Computed values

Calculations on W2Ru2CN (Imm2) with PET-OMAD-S (machine-learned potential) yield a lowest q = 0 optical phonon frequency ν_opt (minus sign if imaginary) of 95.85 cm⁻¹.
Calculations on NaHClBr (Cm) (+1.5% biaxial strain in the (100) plane, other dimensions held) with DFT-HSE06 yield a theoretical band gap of 5.6 eV.
Calculations on Pd3TeSe5 (R3) with optB88-vdW yield an average DOS within approximately ±0.2 eV of the Fermi level of 0.436 states/eV per atom.
Calculations on Ir2Bi2SeS (P21) with r2SCAN+D3(BJ) yield a volume of 20 Å3/atom.